Relaxed structures from a DFT study of interstitial H near the interface of amorphous La2O3 on amorphous HfO2

They can include metastable forms and reference structures, such as a clean host or a free molecule. Learned potentials proposed many of the starting structures, and made any amorphous part.

A periodic cell (HHf40La36O134, charge -1), relaxed in r2SCAN:
211
Lattice="11 0 0 0 11 0 0 0 24.8596" pbc="T T T"
La 1.998 9.186 0.095
La 1.269 4.709 0.285
O 4.44 6.154 0.285
Hf 9.686 7.115 0.332
O 8.294 2.155 0.355
O 0.606 7.362 0.833
La 7.625 10.547 0.93
O 0.726 10.83 0.897
La 4.36 1.947 1.124
O 0.351 3.029 1.45
O 8.905 8.524 1.444
La 7.567 4.36 1.457
O 5.92 8.564 1.584
O 9.487 5.651 1.713
O 2.914 8.571 2.055
O 6.005 0.603 2.242
O 3.711 3.818 2.354
La 4.032 6.048 2.866
La 0.749 0.8 3.002
O 6.379 5.709 3.022
O 3.246 0.85 3.144
La 0.753 7.999 3.289
La 4.569 9.794 3.255
O 9.489 0.128 3.382
La 7.722 7.691 3.405
O 8.126 3.444 3.485
La 10.63 4.335 3.592
O 1.605 5.928 3.684
La 7.562 1.223 4.007
O 0.937 2.611 4.534
La 3.421 2.815 4.542
O 9.748 7.828 4.475
O 6.715 9.508 4.468
O 1.133 10.008 4.49
O 4.264 4.956 5.043
O 4.025 8.162 4.958
O 5.747 2.261 5.241
La 6.607 4.495 5.254
O 9.952 4.49 5.668
O 7.324 6.639 5.717
La 9.818 10.074 5.696
O 8.575 1.053 6.179
La 2.676 6.501 6.349
La 2.636 10.574 6.263
La 5.917 8.364 6.537
O 0.593 7.608 6.62
O 2.781 1.948 6.732
La 9.537 6.532 6.687
La 0.317 2.767 6.901
O 5.08 10.523 7.132
O 0.528 10.803 7.212
O 8.485 8.946 7.336
La 6.637 1.266 7.423
O 1.636 4.583 7.624
O 3.04 8.73 7.803
O 6.459 3.566 7.929
O 4.276 5.814 7.914
La 3.882 3.485 8.227
H 9.806 4.309 8.217
La 0.739 8.821 8.578
O 9.185 6.722 9.105
O 5.882 8.126 9.127
O 0.541 2.359 9.314
La 4.4 9.977 9.369
O 7.403 0.421 9.55
La 7.818 4.811 9.547
O 4.441 1.395 9.556
La 8.116 8.783 9.594
La 0.603 4.87 9.874
La 4.019 6.601 9.996
O 1.731 7.059 10.026
O 2.149 10.288 10.028
La 9.689 0.992 10.172
O 10.259 9.672 10.316
O 2.84 4.039 10.361
O 9.185 3.386 10.631
La 2.142 1.432 10.672
O 5.895 4.127 11.091
La 6.144 1.787 11.272
O 3.935 8.575 11.592
La 1.35 8.843 11.787
O 7.949 5.802 11.858
O 8.368 1.17 12.157
O 0.109 1.346 12.225
O 7.639 9.514 12.343
O 3.852 1.638 12.377
O 0.93 4.654 12.428
O 4.405 5.876 12.367
O 10.824 7.128 12.377
La 3.127 3.903 12.777
Hf 6.361 5.111 12.822
La 9.593 3.267 12.89
La 8.68 7.644 13.077
O 7.164 3.271 13.346
Hf 4.253 7.688 13.341
O 2.046 10.687 13.252
O 6.024 0.74 13.611
O 2.248 7.479 13.608
Hf 8.035 10.949 13.62
O 6.25 7.163 13.672
Hf 0.751 6.165 13.825
Hf 3.877 0.356 13.996
Hf 0.409 0.582 14.108
O 9.88 9.877 14.123
O 4.439 9.427 14.44
O 5.225 4.358 14.498
O 9.598 1.52 14.57
O 1.369 2.263 14.634
O 10.613 4.559 14.743
O 2.4 5.016 14.892
O 7.912 5.813 14.868
Hf 6.285 2.426 14.963
O 10.321 7.232 15.033
O 4.199 1.97 15.084
O 4.478 7.045 15.494
O 7.664 8.943 15.45
O 7.501 0.754 15.678
Hf 6.579 7.101 15.752
O 2.747 10.854 15.926
Hf 1.142 3.691 15.971
O 8.076 3.308 16.066
Hf 4.136 4.877 16.129
Hf 9.738 8.922 16.054
O 0.002 0 16.196
Hf 9.406 5.426 16.166
Hf 3.978 9.082 16.424
O 5.145 0.004 16.515
Hf 9.3 1.428 16.662
O 5.462 3.001 16.884
O 2.923 3.416 16.884
O 0.416 5.663 16.903
Hf 6.856 10.236 17.05
O 8.712 7.18 17.068
Hf 3.782 1.509 17.177
O 10.697 2.893 17.169
O 5.95 5.557 17.21
O 2.247 8.356 17.181
O 5.78 8.425 17.246
O 8.852 10.426 17.437
Hf 1.464 10.325 17.547
O 3.356 6.032 17.644
O 10.868 8.908 17.737
Hf 7.123 3.646 17.865
O 1.864 1.355 18.048
O 8.775 4.865 18.062
O 7.919 1.802 18.211
Hf 1.441 6.61 18.298
O 3.505 10.283 18.286
O 1.439 4.498 19.005
Hf 4.856 6.247 18.964
O 6.273 10.311 18.998
O 10.141 1.03 19.134
O 4.631 1.674 19.146
Hf 0.593 2.618 19.163
Hf 8.901 6.512 19.19
O 8.488 8.497 19.231
Hf 9.875 9.992 19.33
O 6.865 6.5 19.643
O 0.956 10.271 19.567
O 10.87 6.947 19.658
O 4.474 4.55 19.829
O 7.054 3.416 19.87
Hf 4.492 10.776 19.951
O 2.727 6.635 20.097
O 4.795 7.937 20.085
Hf 6.699 8.614 20.158
Hf 8.46 1.842 20.348
O 9.961 3.286 20.309
O 1.745 2.589 20.831
Hf 5.281 2.83 20.787
Hf 2.446 4.666 20.818
O 8.501 10.74 20.789
O 10.357 9.101 21.249
O 3.179 9.64 21.179
O 9.079 5.846 21.286
O 5.765 9.945 21.418
O 0.659 5.195 21.497
Hf 1.244 9.926 21.481
O 6.729 1.663 21.632
O 4.145 1.047 21.661
O 7.58 7.933 21.808
Hf 10.833 7.01 21.932
Hf 3.627 7.627 21.852
O 3.749 3.495 22.014
Hf 10.125 4.026 22.271
O 6.138 4.228 22.296
O 9.11 2.178 22.41
O 1.553 8.104 22.434
Hf 7.372 5.932 22.496
Hf 8.579 9.561 22.543
O 2.993 5.827 22.602
O 1.101 0.428 22.685
O 5.391 6.67 22.676
Hf 2.502 2 22.807
Hf 5.013 10.697 23.133
O 0.675 3.12 23.341
O 8.41 4.381 23.42
O 9.715 8.07 23.362
Hf 7.275 2.546 23.49
Hf 4.533 4.759 23.608
O 10.626 5.731 23.654
O 4.133 8.803 23.655
O 6.72 9.425 23.843
O 9.102 10.722 23.976
O 3.371 0.557 24.127
O 6.073 0.974 24.195
O 3.099 3.371 24.355
O 7.436 6.618 24.442
La 10.503 1.437 24.576
Hf 5.704 7.737 24.661
O 5.863 3.611 24.755

A periodic cell (HHf40La36O134, charge -1), relaxed in r2SCAN:
211
Lattice="11 0 0 0 11 0 0 0 24.8596" pbc="T T T"
La 1.966 9.151 0.097
La 1.231 4.693 0.345
O 4.429 6.168 0.285
O 8.281 2.166 0.359
Hf 9.654 7.102 0.352
O 0.578 7.342 0.865
La 7.611 10.561 0.938
O 0.697 10.809 0.877
La 4.346 1.95 1.104
O 8.865 8.516 1.448
O 0.302 3.02 1.491
La 7.55 4.34 1.505
O 5.895 8.588 1.578
O 9.474 5.623 1.734
O 2.885 8.535 2.051
O 5.991 0.617 2.254
O 3.656 3.823 2.335
La 4.012 6.029 2.861
La 0.712 0.782 2.978
O 6.339 5.721 3.019
O 3.217 0.842 3.089
La 4.53 9.794 3.225
La 0.746 7.967 3.322
O 9.444 0.15 3.413
La 7.659 7.708 3.422
O 8.114 3.438 3.555
La 10.548 4.272 3.688
O 1.52 5.87 3.75
La 7.496 1.192 4.074
O 0.921 2.579 4.524
La 3.414 2.78 4.515
O 9.702 7.854 4.46
O 6.594 9.464 4.479
O 1.091 10.014 4.471
O 3.885 8.147 4.93
O 4.227 4.93 5.035
O 5.7 2.233 5.264
La 6.554 4.493 5.35
La 9.845 10.062 5.712
O 7.282 6.693 5.76
O 9.946 4.372 5.868
La 2.645 10.496 6.248
O 8.443 0.912 6.267
La 2.548 6.424 6.306
O 0.615 7.686 6.513
La 5.651 8.245 6.539
La 9.55 6.574 6.631
O 2.771 1.939 6.714
La 0.431 2.627 6.897
O 5.06 10.494 7.092
O 0.544 10.87 7.179
La 6.555 1.29 7.513
O 1.616 4.544 7.616
O 6.372 3.712 7.723
O 9.05 8.828 7.651
O 4.223 5.891 7.85
O 3.044 8.729 7.788
La 3.851 3.549 8.193
La 0.635 8.86 8.548
O 9.557 6.019 8.924
O 5.861 8.057 9.055
O 0.452 2.306 9.277
H 7.759 2.284 9.44
La 4.445 9.991 9.368
O 4.421 1.448 9.488
La 7.769 4.656 9.57
O 6.963 10.874 9.615
La 8.007 8.822 9.724
La 0.519 4.951 9.957
La 3.963 6.642 9.955
O 1.684 7.14 10.029
O 2.12 10.321 10.012
La 9.675 1.029 10.187
O 2.865 4.061 10.352
O 10.213 9.674 10.375
La 2.145 1.46 10.621
O 9.513 3.648 10.711
O 5.911 4.059 11.118
La 6.098 1.698 11.248
O 3.955 8.601 11.568
O 7.765 6.046 11.659
La 1.325 8.879 11.765
O 8.358 1.211 12.107
O 0.12 1.308 12.213
O 4.433 5.901 12.331
O 3.838 1.609 12.353
O 10.809 7.1 12.367
O 7.661 9.551 12.38
O 0.986 4.672 12.457
La 3.17 3.917 12.752
Hf 6.38 5.153 12.78
La 9.698 3.262 12.93
La 8.686 7.677 13.101
Hf 4.263 7.714 13.317
O 2.061 10.677 13.28
O 7.245 3.35 13.362
Hf 8.064 0.008 13.629
O 6.051 0.785 13.614
O 2.259 7.506 13.584
O 6.248 7.195 13.689
Hf 0.776 6.19 13.83
Hf 3.893 0.372 14.002
Hf 0.433 0.561 14.122
O 9.898 9.881 14.125
O 4.453 9.443 14.432
O 5.24 4.391 14.474
O 9.588 1.485 14.558
O 1.325 2.284 14.629
O 10.631 4.59 14.75
O 7.943 5.855 14.837
Hf 6.312 2.487 14.941
O 2.417 5.034 14.891
O 10.349 7.258 15.044
O 4.207 2.004 15.065
O 4.473 7.063 15.49
O 7.676 8.964 15.459
O 7.501 0.784 15.686
Hf 6.579 7.121 15.747
O 2.748 10.88 15.925
Hf 1.153 3.715 15.978
O 8.098 3.336 16.069
Hf 4.145 4.898 16.114
Hf 9.748 8.938 16.065
O 0.008 0.009 16.203
Hf 9.413 5.449 16.167
Hf 3.98 9.094 16.415
O 5.142 0.017 16.501
Hf 9.304 1.44 16.671
O 5.478 3.026 16.868
O 2.935 3.432 16.879
O 0.42 5.673 16.91
Hf 6.856 10.257 17.043
O 8.721 7.196 17.069
Hf 3.792 1.53 17.166
O 10.706 2.903 17.166
O 5.961 5.578 17.202
O 2.248 8.371 17.175
O 5.78 8.444 17.235
O 8.853 10.443 17.443
O 3.361 6.042 17.64
Hf 1.473 10.341 17.558
O 10.874 8.925 17.75
Hf 7.131 3.663 17.868
O 1.877 1.372 18.052
O 8.782 4.882 18.065
O 7.923 1.82 18.212
Hf 1.447 6.626 18.302
O 3.51 10.29 18.284
O 1.442 4.509 19.005
Hf 4.859 6.259 18.96
O 6.277 10.323 18.994
O 10.141 1.045 19.128
O 4.641 1.689 19.138
Hf 0.594 2.631 19.165
Hf 8.909 6.524 19.198
O 8.493 8.509 19.236
Hf 9.876 10.007 19.337
O 6.867 6.513 19.642
O 0.957 10.293 19.576
O 10.875 6.956 19.662
O 4.476 4.563 19.83
O 7.055 3.431 19.873
Hf 4.494 10.791 19.947
O 2.729 6.649 20.091
O 4.798 7.948 20.08
Hf 6.702 8.627 20.158
O 9.961 3.297 20.315
Hf 8.46 1.856 20.355
O 1.738 2.605 20.837
Hf 5.279 2.844 20.788
Hf 2.446 4.682 20.819
O 8.504 10.753 20.797
O 3.18 9.654 21.178
O 9.08 5.86 21.292
O 10.358 9.108 21.257
O 5.763 9.957 21.416
O 0.661 5.206 21.506
Hf 1.244 9.936 21.486
O 6.727 1.679 21.635
O 4.142 1.061 21.655
Hf 3.632 7.642 21.849
O 7.582 7.943 21.81
Hf 10.832 7.018 21.95
O 3.743 3.506 22.015
Hf 10.125 4.037 22.28
O 6.127 4.24 22.303
O 9.107 2.188 22.416
O 1.555 8.112 22.439
Hf 7.367 5.94 22.498
O 3.001 5.843 22.588
Hf 8.581 9.565 22.55
O 1.089 0.444 22.678
O 5.392 6.688 22.678
Hf 2.491 2.017 22.806
Hf 5.003 10.706 23.13
O 0.663 3.127 23.36
O 8.404 4.39 23.418
O 9.722 8.084 23.386
Hf 7.267 2.562 23.497
Hf 4.519 4.771 23.615
O 10.62 5.737 23.665
O 4.122 8.814 23.657
O 6.71 9.434 23.843
O 9.08 10.737 23.982
O 3.36 0.574 24.119
O 6.059 0.985 24.196
O 3.083 3.388 24.357
O 7.431 6.624 24.445
La 10.487 1.437 24.568
Hf 5.698 7.748 24.658
O 5.856 3.625 24.766

A periodic cell (HHf40La36O134, net moment 1 μB), relaxed in r2SCAN:
211
Lattice="11 0 0 0 11 0 0 0 24.8596" pbc="T T T"
La 1.953 9.23 0.057
O 4.411 6.185 0.302
Hf 9.6 7.137 0.299
O 8.243 2.185 0.371
La 1.141 4.797 0.453
O 0.522 7.46 0.774
La 7.591 10.586 0.927
O 0.678 10.844 0.905
La 4.405 1.942 1.125
O 8.872 8.563 1.438
O 0.251 2.992 1.545
La 7.509 4.361 1.462
O 5.898 8.609 1.569
O 9.462 5.64 1.675
O 2.872 8.57 2.04
O 6.027 0.619 2.329
O 4.158 3.718 2.509
La 4.01 6.006 2.783
O 1.488 5.63 2.924
La 0.766 0.74 3.013
O 6.367 5.799 2.981
O 3.249 0.823 3.198
La 0.759 7.873 3.181
La 4.553 9.774 3.222
La 7.731 7.716 3.37
O 9.467 0.207 3.511
O 8.054 3.462 3.554
La 10.534 4.187 3.615
La 7.51 1.203 4.14
O 9.804 7.711 4.43
O 1.099 9.893 4.438
O 0.982 2.573 4.519
O 6.759 9.544 4.497
La 3.441 2.772 4.586
O 4.081 5.069 5.018
O 4.013 8.273 5.029
La 6.49 4.598 5.163
O 5.723 2.347 5.531
O 7.328 6.699 5.625
La 9.857 9.975 5.669
O 10.06 4.277 5.875
La 2.682 10.363 6.207
O 8.556 0.902 6.33
La 5.995 8.428 6.511
La 2.809 6.445 6.567
La 9.553 6.468 6.635
O 0.703 7.47 6.596
O 2.716 1.778 6.704
H 8.581 3.838 6.825
La 0.409 2.494 6.885
O 0.574 10.666 7.146
O 5.16 10.526 7.174
O 7.73 3.969 7.311
O 8.716 8.723 7.436
La 6.691 1.279 7.556
O 1.663 4.439 7.702
O 3.136 8.583 7.827
O 4.445 5.464 8.039
La 3.622 3.295 8.345
La 0.73 8.735 8.569
O 9.612 6.226 9.022
O 5.933 8.005 9.126
O 0.502 2.176 9.272
La 4.463 9.92 9.401
O 7.33 0.002 9.543
O 4.464 1.328 9.578
La 7.83 4.795 9.657
La 8.113 8.763 9.67
La 0.567 4.9 9.989
O 1.819 7.001 10.039
O 2.18 10.201 10.004
La 4.129 6.509 10.059
La 9.611 0.983 10.184
O 10.258 9.661 10.274
O 2.776 3.861 10.474
O 9.469 3.599 10.636
La 2.055 1.304 10.795
O 5.89 4.151 11.13
La 6.071 1.784 11.302
O 3.971 8.527 11.598
O 7.837 5.974 11.789
La 1.389 8.786 11.777
O 8.324 1.24 12.13
O 0.058 1.299 12.251
O 3.83 1.609 12.397
O 4.387 5.856 12.419
O 10.811 7.125 12.392
O 7.681 9.568 12.366
O 0.925 4.671 12.489
La 9.656 3.257 12.935
La 3.103 3.86 12.86
Hf 6.361 5.15 12.865
La 8.67 7.692 13.134
O 2.035 10.709 13.218
O 7.189 3.321 13.377
Hf 4.242 7.681 13.378
Hf 8.04 0.019 13.64
O 6.021 0.768 13.643
O 2.231 7.498 13.639
O 6.232 7.195 13.714
Hf 0.733 6.184 13.876
Hf 3.874 0.36 14.037
Hf 0.41 0.552 14.164
O 9.869 9.888 14.165
O 5.219 4.384 14.528
O 4.409 9.427 14.452
O 9.571 1.498 14.575
O 1.305 2.293 14.636
O 10.584 4.572 14.77
O 2.372 5.038 14.932
O 7.889 5.828 14.861
Hf 6.271 2.472 14.98
O 4.163 2.015 15.079
O 10.296 7.247 15.061
O 4.454 7.055 15.527
O 7.632 8.97 15.47
O 7.476 0.795 15.702
Hf 6.565 7.121 15.79
O 2.685 10.868 15.904
Hf 1.112 3.709 16.012
O 8.059 3.346 16.094
Hf 9.697 8.931 16.088
O 10.969 0.034 16.232
Hf 4.114 4.896 16.159
Hf 9.361 5.415 16.189
Hf 3.942 9.088 16.437
O 5.096 0.023 16.476
Hf 9.269 1.447 16.7
O 5.437 3.017 16.897
O 2.9 3.433 16.906
O 0.375 5.673 16.921
O 8.647 7.18 17.069
Hf 6.812 10.273 17.053
Hf 3.752 1.533 17.19
O 10.656 2.921 17.189
O 5.921 5.573 17.244
O 2.213 8.373 17.204
O 5.747 8.456 17.26
O 8.81 10.442 17.449
Hf 1.432 10.346 17.566
O 3.322 6.044 17.665
O 10.834 8.925 17.759
Hf 7.087 3.665 17.899
O 1.831 1.383 18.051
O 8.74 4.879 18.097
O 7.872 1.819 18.228
Hf 1.405 6.623 18.318
O 3.475 10.323 18.271
O 1.403 4.511 19.023
Hf 4.813 6.255 18.995
O 6.228 10.345 18.997
O 10.092 1.058 19.123
O 4.592 1.702 19.154
Hf 0.558 2.635 19.191
Hf 8.862 6.528 19.217
O 8.448 8.514 19.233
Hf 9.832 10.018 19.338
O 0.913 10.322 19.576
O 6.822 6.511 19.678
O 10.833 6.964 19.671
O 7.008 3.426 19.898
O 4.42 4.559 19.863
Hf 4.447 10.804 19.958
O 2.688 6.652 20.107
O 4.752 7.962 20.082
Hf 6.656 8.639 20.154
O 9.926 3.301 20.333
Hf 8.419 1.866 20.366
Hf 5.225 2.846 20.819
Hf 2.404 4.684 20.846
O 8.457 10.767 20.789
O 1.698 2.61 20.865
O 10.321 9.132 21.248
O 3.132 9.665 21.167
O 9.04 5.872 21.294
O 5.72 9.969 21.415
O 0.617 5.216 21.514
Hf 1.202 9.962 21.487
O 4.1 1.073 21.669
O 6.68 1.675 21.661
Hf 3.588 7.659 21.849
O 7.533 7.964 21.806
Hf 10.797 7.035 21.941
O 3.691 3.506 22.067
Hf 10.095 4.048 22.299
O 6.076 4.255 22.298
O 9.068 2.2 22.427
O 1.514 8.138 22.44
Hf 7.318 5.952 22.479
Hf 8.534 9.592 22.541
O 2.963 5.861 22.597
O 1.068 0.441 22.721
O 5.35 6.71 22.687
Hf 2.435 2.046 22.868
Hf 4.976 10.737 23.128
O 9.662 8.097 23.347
O 0.626 3.135 23.381
O 8.358 4.407 23.42
Hf 7.238 2.578 23.491
Hf 4.465 4.78 23.634
O 10.576 5.762 23.667
O 4.098 8.846 23.651
O 6.687 9.459 23.838
O 9.065 10.748 23.978
O 3.338 0.594 24.138
O 6.037 0.991 24.23
O 7.401 6.651 24.434
O 3.04 3.439 24.453
La 10.454 1.464 24.602
Hf 5.674 7.775 24.64
O 5.833 3.635 24.745

A periodic cell (HHf40La36O134, charge +1), relaxed in r2SCAN:
211
Lattice="11 0 0 0 11 0 0 0 24.8596" pbc="T T T"
La 1.99 9.312 0.008
Hf 9.634 7.203 0.244
O 8.24 2.189 0.322
O 4.423 6.205 0.267
La 1.177 4.835 0.387
O 0.561 7.515 0.667
La 7.597 10.62 0.9
O 0.757 10.937 0.922
La 4.455 2.007 1.062
La 7.601 4.395 1.301
O 8.949 8.624 1.431
O 0.209 3.087 1.5
O 5.966 8.613 1.536
O 9.469 5.763 1.678
O 2.911 8.637 1.989
O 5.995 0.645 2.315
O 4.005 3.694 2.487
La 3.999 6.016 2.727
O 1.506 5.708 2.867
O 6.396 5.776 2.878
La 0.798 0.793 3.03
La 0.727 7.929 3.052
La 4.607 9.769 3.206
La 7.788 7.686 3.283
O 8.066 3.445 3.373
O 9.513 0.289 3.471
La 10.509 4.296 3.538
O 3.236 0.702 3.646
La 7.547 1.234 4.118
O 9.829 7.634 4.395
O 1.016 9.862 4.362
O 0.913 2.698 4.493
O 6.935 9.562 4.458
La 3.449 2.851 4.643
La 6.598 4.608 4.939
O 4.174 5.133 4.947
O 4.116 8.253 4.965
O 5.838 2.454 5.576
O 7.357 6.616 5.636
La 9.82 9.951 5.567
O 9.731 4.275 5.767
La 2.696 10.517 6.065
O 8.654 0.981 6.293
La 2.942 6.681 6.436
La 6.17 8.48 6.471
O 2.573 1.848 6.64
La 9.626 6.454 6.621
O 0.756 7.387 6.638
La 0.056 2.416 6.689
O 0.535 10.687 6.991
O 5.114 10.512 7.064
O 8.606 8.707 7.321
La 6.654 1.19 7.561
O 3.1 8.693 7.731
O 1.039 4.091 8.077
O 4.045 5.388 8.073
La 3.263 3.227 8.411
La 0.785 8.884 8.492
O 9.466 6.336 9.036
O 5.894 7.873 9.028
H 0.495 2.725 9.131
O 0.388 1.75 9.165
O 7.499 2.498 9.3
La 4.482 9.921 9.344
O 4.475 1.34 9.476
O 7.171 10.712 9.489
La 8.128 8.572 9.622
La 7.896 4.712 9.779
O 2.203 10.211 10.006
La 4.195 6.502 10.061
O 1.87 7.133 10.067
La 9.344 0.882 10.179
La 0.503 5.216 10.195
O 10.21 9.633 10.183
O 2.531 3.657 10.585
O 9.686 3.681 10.704
La 1.973 1.214 10.987
O 5.829 4.231 11.114
La 6.022 1.849 11.219
O 4.01 8.529 11.579
O 7.851 5.947 11.8
La 1.384 8.78 11.758
O 8.25 1.275 12.139
O 10.978 1.21 12.291
O 10.822 7.083 12.35
O 3.843 1.587 12.383
O 4.335 5.855 12.445
O 7.738 9.58 12.366
O 0.946 4.708 12.578
La 3.081 3.836 12.913
Hf 6.333 5.175 12.885
La 9.694 3.229 12.971
La 8.678 7.698 13.131
O 2.042 10.744 13.197
O 7.175 3.353 13.359
Hf 4.226 7.695 13.364
Hf 8.017 0.033 13.65
O 6.014 0.778 13.648
O 6.222 7.213 13.688
O 2.211 7.556 13.654
Hf 0.74 6.215 13.924
Hf 3.898 0.363 14.039
Hf 0.403 0.521 14.206
O 9.88 9.878 14.192
O 4.409 9.428 14.448
O 5.207 4.401 14.531
O 9.548 1.471 14.592
O 1.254 2.322 14.614
O 10.565 4.587 14.782
O 7.86 5.843 14.854
Hf 6.261 2.494 14.96
O 2.355 5.072 14.957
O 10.264 7.258 15.048
O 4.136 2.044 15.052
O 4.448 7.064 15.518
O 7.606 8.996 15.454
O 7.45 0.826 15.711
Hf 6.549 7.146 15.779
O 2.646 10.874 15.874
Hf 1.09 3.724 16.017
O 8.046 3.374 16.083
Hf 9.668 8.935 16.097
Hf 4.104 4.913 16.164
Hf 9.328 5.417 16.18
O 10.949 0.061 16.262
O 5.061 0.036 16.433
Hf 3.922 9.091 16.422
Hf 9.252 1.458 16.713
O 5.419 3.033 16.881
O 2.886 3.447 16.897
O 0.352 5.699 16.913
Hf 6.783 10.3 17.034
O 8.618 7.194 17.056
Hf 3.735 1.552 17.17
O 10.634 2.945 17.187
O 5.911 5.591 17.241
O 2.193 8.382 17.193
O 5.727 8.473 17.254
O 8.782 10.446 17.439
Hf 1.422 10.359 17.559
O 3.311 6.067 17.66
O 10.823 8.933 17.758
Hf 7.064 3.687 17.884
O 1.821 1.403 18.029
O 8.722 4.892 18.092
O 7.837 1.834 18.219
O 3.464 10.339 18.248
Hf 1.39 6.644 18.301
O 1.394 4.521 19.004
Hf 4.807 6.277 18.981
O 6.213 10.367 18.977
O 10.065 1.082 19.076
O 4.576 1.718 19.132
Hf 0.551 2.647 19.176
Hf 8.85 6.544 19.203
O 8.442 8.53 19.223
Hf 9.82 10.039 19.319
O 0.898 10.371 19.563
O 6.815 6.527 19.68
O 10.824 6.977 19.663
O 4.412 4.576 19.84
O 6.997 3.453 19.884
Hf 4.434 10.82 19.937
O 2.676 6.669 20.097
O 4.74 7.986 20.061
Hf 6.647 8.659 20.133
Hf 8.408 1.887 20.33
O 9.921 3.312 20.317
O 1.693 2.618 20.85
Hf 5.213 2.862 20.785
Hf 2.395 4.698 20.821
O 8.451 10.795 20.767
O 3.12 9.681 21.142
O 10.317 9.158 21.218
O 9.036 5.881 21.275
O 5.714 9.989 21.391
O 0.611 5.227 21.496
Hf 1.192 9.986 21.468
O 6.665 1.682 21.625
O 4.089 1.088 21.651
Hf 3.574 7.678 21.823
O 7.525 7.992 21.789
Hf 10.8 7.053 21.904
O 3.69 3.527 22.037
Hf 10.09 4.064 22.28
O 6.083 4.265 22.279
O 9.056 2.217 22.404
Hf 7.319 5.977 22.446
O 1.508 8.16 22.413
Hf 8.53 9.624 22.514
O 2.951 5.879 22.585
O 1.083 0.444 22.734
O 5.347 6.72 22.656
Hf 2.437 2.062 22.844
Hf 4.986 10.76 23.102
O 9.653 8.115 23.292
Hf 7.236 2.588 23.433
O 0.625 3.15 23.355
O 8.35 4.423 23.416
Hf 4.468 4.81 23.587
O 10.566 5.779 23.645
O 4.112 8.87 23.621
O 6.697 9.493 23.815
O 9.101 10.743 23.972
O 3.364 0.619 24.137
O 6.051 1.015 24.201
O 3.046 3.454 24.416
O 7.416 6.683 24.402
La 10.461 1.493 24.599
Hf 5.684 7.797 24.609
O 5.819 3.649 24.725
